Calculated properties

We ran PBEsol on r2SCAN geometries on Al on W's site (0.6 Å outside the electrode's outer plane that the polarization points towards; nearest its centre are Al at 0.0 Å, O at 1.8 Å and O at 1.8 Å) in a stack of orthorhombic-phase Hf0.5Zr0.5O2 layer contacted on both sides by W(001), with oxygen added at 6.0 atoms nm⁻² (remark: atoms' shifts narrowly missed their lab check; one small model of the interface; the stack has a lower, rebuilt form) and found that its defect-induced Zr 3d BE shift without final-state effects (one atom 3.1 Å from the defect center, lower signed value of the 2 site types there) is 0.19 eV, its initial-state contribution to the defect-induced Zr 3d binding-energy shift ΔEB of an individual atom 3.1 Å from the defect center (algebraically higher of 2 distinct shifts at that distance) is 0.43 eV, its initial-state W 4f binding energy shift due to the defect, for a single atom 3.1 Å from the defect centre is -0.09 eV, its initial-state O 1s binding energy shift due to the defect, for a single atom 3.1 Å from the defect centre is 0.11 eV, its initial-state W 4f binding energy shift due to the defect, for a single atom 3.3 Å from the defect centre is -0.25 eV and its initial-state W 4f binding energy shift due to the defect, for a single atom 3.4 Å from the defect centre is 0.18 eV.
When an O vacancy (charge 0; 5.6 Å into the amorphous ZrO2 from the interface; nearest its centre are Zr at 2.3 Å, O at 2.3 Å and Zr at 2.3 Å) in a stack of a-ZrO2/a-Al2O3 stack is calculated with PBEsol on HSE06 geometries (remark: atoms' shifts narrowly missed their lab check; one small model of the interface), the defect-induced Zr 3d BE shift without final-state effects (one atom 2.3 Å from the defect center, lower signed value of the 2 site types there) is -0.36 eV, the initial-state contribution to the defect-induced Zr 3d binding-energy shift ΔEB of an individual atom 2.3 Å from the defect center (algebraically higher of 2 distinct shifts at that distance) is -0.18 eV, the initial-state O 1s binding energy shift due to the defect, for a single atom 2.3 Å from the defect centre is 0.21 eV, the initial-state Zr 3d binding energy shift due to the defect, for a single atom 2.6 Å from the defect centre is -0.14 eV, the initial-state O 1s binding energy shift due to the defect, for a single atom 2.7 Å from the defect centre is 0.19 eV and the initial-state O 1s binding energy shift due to the defect, for a single atom 2.8 Å from the defect centre is 0.05 eV.